crystal	system	theory	remark	result
the gas-phase reaction HfCpCl3 + HOSiH2OSiH2OH → Hf(OSiH2OSiH2OH)CpCl2 + HCl	second reactant: a molecular model of a pair of neighbouring silanols; surface modeled: silica	ωB97M-V//ωB97X-D3(BJ)	not checked against measurements; the saddle lies below the separated products; a proton relay through the neighboring OH wasn't searched, and can be far lower; another of the model's groups binds in the highest saddle, which may lie too low	ΔH‡(298 K) relative to separated reactants on the singlet surface -41.6 kJ mol⁻¹
gas-phase protolysis Ru(EtCp)(dmpd) + N2H4 → Ru(NH2NH)(EtCp) + Hdmpd	Hdmpd: 2,4-dimethyl-1,3-pentadiene, dmpd: 2,4-dimethylpentadienyl	r2SCAN-D4//ωB97X-D3(BJ)	the same calculation in ωB97M-V missed its lab check on activation energies; the saddle lies below the separated products	ΔH‡(298 K) relative to separated reactants on the singlet surface 48.0 kJ mol⁻¹
gas-phase reaction Al(CH3CH(CH3)O)(CH3)2 → AlH(CH3)2 + CH3C(CH3)O	-	ωB97M-V//PBE0-D3(BJ)	this method missed its lab check on main-group barriers; the saddle lies below the separated products	single-step activation enthalpy at 298 K 133.0 kJ mol⁻¹
gas-phase formation of SiCl(CH3)3 and Al(CH3)Cl2 from Si(CH3)4 and AlCl3 via ligand exchange	-	ωB97M-V//ωB97X-D3(BJ)	not checked against measurements	ΔH‡(298 K) relative to separated reactants on the singlet surface 99.7 kJ mol⁻¹
gas-phase ligand-exchange reaction SiH<sub>3</sub>N(CH<sub>3</sub>)<sub>2</sub> + Al(CH<sub>3</sub>)<sub>2</sub>Cl → SiH<sub>2</sub>ClN(CH<sub>3</sub>)<sub>2</sub> + AlH(CH<sub>3</sub>)<sub>2</sub>	-	PBE0-D3(BJ)//ωB97X-D3(BJ)	not checked against measurements; the saddle lies below the separated products	ΔH‡(298 K) relative to separated reactants on the singlet surface 28.8 kJ mol⁻¹
gas-phase reaction AlH2(MeCp) → AlH3 + cyclo[C(CH2)CHCHCHCH]	-	optB88-vdW//PBE0-D3(BJ)	the same calculation in ωB97M-V missed its lab check on main-group barriers; the saddle lies below the separated products; a bond opens before this saddle, over an unknown barrier	single-step activation enthalpy at 298 K 154.8 kJ mol⁻¹
gas-phase reaction WO(OiPr)4 → WO(OH)(OiPr)3 + propene	-	r2SCAN-D4//PBE0-D3(BJ)	not checked against measurements	single-step enthalpy barrier at 298 K 206.2 kJ mol⁻¹
the gas-phase ligand exchange MoOCl3 + SiH(CH3)3 → MoH(O)Cl2 + SiCl(CH3)3	-	PBE0-D3(BJ)//ωB97X-D3(BJ)	not checked against measurements	ΔH‡ (298 K, doublet path, vs. separated reactants) 9.9 kJ mol⁻¹
gas-phase reaction CH3CH(CH3)NC(CH3)NC(CH3)CH3 → CH3C(CH3)NC(CH3)NH + CH3CHCH2	-	rev-vdW-DF2//PBE0-D3(BJ)	the same calculation in ωB97M-V missed its lab check on main-group barriers	single-step activation enthalpy at 298 K 229.1 kJ mol⁻¹
the gas-phase addition WO2Cl2 + Si2H6 → WO(SiH3O)(SiH3)Cl2	-	r2SCAN-D4//ωB97X-D3(BJ)	not checked against measurements	ΔH‡(298 K) relative to separated reactants on the singlet surface 112.1 kJ mol⁻¹
gas-phase reaction GaMe2(OiPr) + NH3 → GaMe(NH2)(OiPr) + CH4	-	ωB97M(2)//PBE0-D3(BJ)	not checked against measurements; the barrier from the reactants' complex may be much higher	single-step enthalpy barrier at 298 K from separated reactants 92.2 kJ mol⁻¹
gas-phase reaction SiF3(OEt) → SiHF3 + MeCHO	-	r2SCAN-D4//PBE0-D3(BJ)	not checked against measurements	single-step enthalpy barrier at 298 K 288.2 kJ mol⁻¹
the gas-phase protolysis Rh(acac)3 + HI → Rh(acac)2I + Hacac	Hacac: acetylacetone (enol), acac: acetylacetonate	PW6B95-D3(BJ)//ωB97X-D3(BJ)	the same calculation in ωB97M-V missed its lab check on activation energies	ΔH‡(298 K) relative to separated reactants on the singlet surface 68.3 kJ mol⁻¹
gas-phase reaction Nb(NtBu)(NEt2)3 + NH3 → Nb(NtBu)(NH2)(NEt2)2 + HNEt2	-	ωB97M-V//PBE0-D3(BJ)	not checked against measurements; the barrier from the reactants' complex may be much higher	single-step enthalpy barrier at 298 K from separated reactants 32.5 kJ mol⁻¹; single-step activation free energy from separated reactants at 298 K and 1 bar 86 kJ mol⁻¹; single-step activation free energy from separated reactants at 500 K and 1 bar 120 kJ mol⁻¹; single-step activation free energy from separated reactants at 700 K and 1 bar 153 kJ mol⁻¹
the gas-phase reaction W(OMe)6 + H2O → W(OH)(OMe)5 + MeOH	-	PBE0-D3(BJ)	not checked against measurements; the barrier from the reactants' complex may be much higher	single-step enthalpy barrier at 298 K from separated reactants 57.0 kJ mol⁻¹; S(TS) − ΣS(separated reactants) at 298 K and 1 bar, one step -189 J/(mol K)
the gas-phase reaction Hf(CH3O)(MeCp)2(CH3) + Si(NH2)4 → Hf(NHSi(NH2)3)(CH3O)(MeCp)(CH3) + MeCpH	second reactant: a molecular model of an amino group; surface modeled: silicon nitride; MeCpH: 1-methylcyclopentadiene	PW6B95-D3(BJ)//ωB97X-D3(BJ)	not checked against measurements; another of the model's groups binds in the highest saddle, which may lie too low	ΔH‡(298 K) relative to separated reactants on the singlet surface 81.8 kJ mol⁻¹